{"compound": "3C-SiC", "space_group": "F4̄3m, No. 216", "system": "Pt incorporated on the C sublattice (Pt_C), charge +1, 1 unpaired electron, no free-carrier scattering, 1e20 defects/cm³", "method": "PBEsol (partly with r2SCAN force constants) + T-matrix and Boltzmann transport", "remark": "the same calculation in r2SCAN missed its lab check on dopants that give free carriers; the defect's scattering is probably a little low; leaves out scattering by the defect's spin or reorientation; from a small supercell, whose images affect the defect strongly; rough, as it relaxed to another structure than r2SCAN's; that move may be an artifact of one k-point; rough, as its distortion may be an artifact of one k-point", "lattice thermal conductivity at 300 K (with only the defect's force-constant change) [W/(m K)]": 226}
{"compound": "fluorinated w-ZnO(101̄0) (11.9 F/nm²)", "system": "reaction Zn* + 2 F* + en(g) → Zn vacancy + ZnF2(en)(g) (en = ethylenediamine) at a top Zn atom (originally bonded to 4 F and 1 O), 1.34 nm² cell", "method": "rev-vdW-DF2//r2SCAN+rVV10", "remark": "not checked against measurements; the surface is metastable, as it has a lower form", "overall reaction energy per atom removed [eV]": 0.76}
{"compound": "Al on Ru's site in amorphous Ru80P20", "system": "mean over sites", "method": "r2SCAN", "remark": "a learned potential made the glass", "Bader charge of Al [e]": 2.03, "Bader volume of Al [Å³]": 5.4, "magnetic moment of Al [μB]": 0.0, "distance from Al to its nearest atom [Å]": 2.51}
{"compound": "bare Cu(111)", "system": "C atom (bonded to 3 H and N; one of 2 alike) of intact adsorbed Me2NNH2, coverage 1.14 per nm²", "method": "RPBE ΔSCF on r2SCAN+rVV10 geometries", "remark": "not checked against measurements; the hole is probably overscreened in this small cell", "core-level C 1s binding-energy shift (relative to C bonded to 3 H and N in gaseous Me2NNH2, after adding the adsorbate-free surface's work function) [eV]": -0.46}
{"compound": "interstitial hydrogen near the interface between amorphous Al₂O₃ and the underlying amorphous SiO₂", "system": "2.5 Å into the amorphous Al2O3 from interface 2, bonded to 1 O at charge +1, bonded to 2 Al at charge -1, Fermi level at the VBM of amorphous Al2O3, against H2 molecules", "method": "HISS", "remark": "one site in one model; its depth differs with its charge; not checked against measurements", "formation energy (charge +1) [eV]": -3.38}
{"compound": "bare monoclinic HfO2(-111)", "system": "C atom (in C4F5; bonded to 2 C and F) of reacted hexafluorobutadiene (split into C4F5 (on Hf and O) and F (on Hf)), coverage 0.76 per nm²", "method": "r2SCAN ΔSCF on r2SCAN+rVV10 geometries", "remark": "its lab check passed, but had no case like this; other products may be lower; less sure, as electrons probably drifted into a level that the hole pulls down", "core-level C 1s binding energy (from the vacuum level of the adsorbate-free surface, calibrated to one measured line) [eV]": 293.30}
{"compound": "Zn-substituted TaSi₂(101̄2) (Si-terminated, one Si → Zn, site depth 4.2 Å)", "method": "rev-vdW-DF2", "remark": "this method missed its lab check on pure metals", "substitution energy (Zn taken from solid Zn, Si returned to solid Si) [eV]": 1.01}
{"compound": "decomposition of surface-bound CH₂NH₂ to surface-bound CHNH₂ and hydrogen adatom on Mo(321)", "method": "harmonic transition-state theory on r2SCAN+rVV10//rev-vdW-DF2", "remark": "the same calculation in rev-vdW-DF2 missed its lab check on barriers", "log10 of the forward rate constant in s⁻¹ (200 °C)": 5.6, "log10 of the forward rate constant in s⁻¹ (300 °C)": 6.8, "log10 of the forward rate constant in s⁻¹ (400 °C)": 7.6, "log10 of the backward rate constant in s⁻¹ (300 °C, per site at unit coverages)": 4.6}
{"compound": "amorphous InGaZnO₄", "system": "O atom (bonded to 1 In, 2 Ga and 1 Zn; to 2 Ga and 1 Zn without the defect; 2.32 Å from the defect) at interstitial H (charge -1; as a hydroxyl; nearest metals Zn at 2.3 Å, Zn at 2.5 Å, Ga at 2.6 Å, Zn at 2.6 Å and Ga at 2.7 Å)", "method": "r2SCAN", "remark": "not checked against measurements; a learned potential made the glass; metals trap two of the electrons, and in HSE06 such forms are almost never as stable as charge +1; without the cell's charged background, about 0.2 eV higher per unit of positive charge; with the core hole its sign may differ", "initial-state O 1s binding-energy shift (relative to its element's mean in the defect-free film) [eV]": 0.26, "initial-state O 1s binding-energy shift (relative to the same atom without the defect) [eV]": 0.06}
{"compound": "Pt(CH2CHCH2) adsorbed on Si-terminated PtSi(011) (axes b < a < c)", "method": "optB88-vdW//rev-vdW-DF2", "remark": "the same calculation in rev-vdW-DF2 missed its lab check", "formation energy (against Pt(s), CH4(g) and H2(g)) [eV]": 1.89}
{"compound": "MoP", "space_group": "P6̄m2, No. 187", "system": "Co diffusion by exchange with a vacancy, on Mo's site, paired with a vacancy of Mo", "method": "PBEsol on r2SCAN geometries", "remark": "not checked against measurements", "solute-vacancy binding energy (positive if they attract) [eV]": 0.09}
{"compound": "reaction TeOBr(g) + e⁻ → TeBr⁺(g) + O⁻(g) + e⁻", "method": "B2GP-PLYP-D3(BJ)//ωB97X-D3(BJ)", "remark": "not checked against measurements", "thermochemical threshold energy at 0 K [eV]": 10.72}
{"compound": "shorted Hf₀.₅Zr₀.₅O₂-based FeCAP (Pca21 phase, (111) orientation) with Mo(111) electrodes", "system": "6 cation planes thick, ordered alloy, bcc Mo strained to fit the film, abrupt single-domain model, polarization counted from cubic fluorite, at the interface that the polarization points away from", "method": "r2SCAN+rVV10", "remark": "not checked against measurements; the electrode is strained by up to 7.2%", "areal density of contacts from the film's Zr to the electrode's Mo [per nm²]": 15.5, "shortest length of contacts from the film's Zr to the electrode's Mo [Å]": 2.93, "mean length of contacts from the film's Zr to the electrode's Mo [Å]": 3.43}
{"compound": "gas-phase reaction GaF2 → GaF + F", "method": "ωB97M-V//PBE0-D3(BJ)", "remark": "not checked against measurements", "bond dissociation enthalpy at 298 K [kJ/mol]": 275.3, "Gibbs energy of reaction at 298 K and 1 bar [kJ/mol]": 243, "Gibbs energy of reaction at 500 K and 1 bar [kJ/mol]": 221, "Gibbs energy of reaction at 700 K and 1 bar [kJ/mol]": 199}
{"compound": "(0001)-oriented alpha-quartz SiO₂ substrate with 9.7 geminal surface hydroxyls per nm²", "system": "ordered monolayer of the silanetriol C12H12O3Si (O-H* + R-Si(OH)3 → O-Si(OH)2R* + H2O, R = biphenyl-4-yl), 3.25 molecules per nm², 2 per cell", "method": "optB88-vdW on rev-vdW-DF2 geometries", "remark": "this kind of calculation missed its lab check; such changes were mostly too negative; the silanes aren't cross-linked", "change in work function on coating (the step in the vacuum level, with no band bending) [eV]": -1.04}
{"compound": "a-In–Ga–Zn–O with cation ratio In:Ga:Zn = 2:1:3", "system": "O atom (neighbours Zn at 2.10 Å (which has 5 O), In at 2.20 Å (5 O), In at 2.27 Å (5 O), In at 2.33 Å (6 O); 2.66 Å from the defect) at an O vacancy (charge +2; the missing O was bonded to 2 In and 2 Zn; nearest metals Zn at 2.5 Å, Zn at 2.5 Å, In at 2.5 Å, In at 3.0 Å and Zn at 3.1 Å)", "method": "LAK ΔSCF on r2SCAN geometries", "remark": "not checked against measurements; a learned potential made the glass; without the cell's charged background, about 0.2 eV higher per unit of positive charge", "core-level O 1s binding-energy shift (relative to its element's mean in the defect-free film) [eV]": 0.02}